DFT results

CaZnGa3(100) (#119), 4.2 Å thick by HSE12 -> work function 3.72 eV